Computed values

According to MACE-MPA-0 (machine-learned potential), Pb2In2O5 (P4/mmm) has a volume of 16 Å³/atom.
At the PBEsol level, Mo3IrPt2 (P4/mmm) shows a volume of 15 Å³/atom.
According to PBEsol, HfAg3S4 (P-43m) has a volume of 27 Å³/atom.
At the SevenNet-0 (machine-learned potential) level, MgYScPd2 (I-4m2) shows a volume of 21 Å³/atom.
According to PET-OMAD-S (machine-learned potential), Cu2InGaO4 (P2/m) has a volume of 12 Å³/atom.
According to PET-OMat-S (machine-learned potential), Hf2MoIn (P4/mmm) (under 4 GPa) has a volume of 20 Å³/atom.
According to PBEsol, Ti4AuZn (P4/mmm) has a volume of 16 Å³/atom.
According to MACE-MPA-0 (machine-learned potential), BeCu2SnTe4 (I-4) (uniaxial [100] strain of -2.4%) has a volume of 28 Å³/atom.
According to PBEsol, LaAl (I4/mmm) has a volume of 26 Å³/atom.
At the LAK level, Si2Ge3C (Imm2) shows a volume of 19 Å³/atom.
According to PET-OMat-S (machine-learned potential), Ni4SeTe3 (R3m) has a volume of 22 Å³/atom.
According to PBEsol, Cs2KRbSe2 (P-4m2) has a volume of 44 Å³/atom.
At the vdW-DF3-opt1 level, ZrAgGa2 (P4/mmm) (under 6 GPa) shows a volume of 16 Å³/atom.
At the LDA level, Ti2NP (P63/mmc) shows a volume of 12 Å³/atom.
At the MACE-MPA-0 (machine-learned potential) level, Li2CaCd2Te4 (C2/m) shows a volume of 32 Å³/atom.
According to MACE-MPA-0 (machine-learned potential), Cu2CdGeSeTe3 (Cm) has a volume of 28 Å³/atom.
According to r²SCAN, MgYNO (P4/mmm) has a volume of 13 Å³/atom.
At the PBEsol+D3 level, Hg2GeSiAs4 (I-4) (uniaxial [001] strain of +1%) shows a volume of 24 Å³/atom.
At the PBEsol level, TaNb2Sb3 (Imm2) shows a volume of 21 Å³/atom.
According to r2SCAN+SOC, SiSn (R-3m) has a volume of 27 Å³/atom.
According to MS1, Ti2PdSi2 (Immm) has a volume of 15 Å³/atom.
At the HSE06 level, LaScCu2 (P4/mmm) shows a volume of 21 Å³/atom.
At the PBEsol level, HfNi5 (Cmmm) (+1.5% biaxial strain in the (100) plane) shows a volume of 12 Å³/atom.
According to PET-OMat-S (machine-learned potential), pyrochlore lutetium dititanate has a volume of 11 Å³/atom.
At the r2SCAN0+SOC level, K2WO2F4 (C2/m) shows a volume of 15 Å³/atom.
According to r2SCAN+D3(BJ), Ta4Pt (Fmmm) has a volume of 17 Å³/atom.
At the LAK level, Sc3NiGa3Si2 (P-62m) shows a volume of 17 Å³/atom.
According to PBEsol, Cu2CdHfSe2Te2 (Fmm2) (+1% biaxial strain parallel to (001)) has a volume of 26 Å³/atom.
At the PBEsol level, In4NP2As (P3m1) shows a volume of 23 Å³/atom.
According to r²SCAN, Hf2IrCu (Fm-3m) has a volume of 17 Å³/atom.
At the r2SCAN+SOC level, YInSc2Al2N6 (Cm) shows a volume of 11 Å³/atom.
According to PBEsol, ZrNi2P2 (I4/mmm) has a volume of 13 Å³/atom.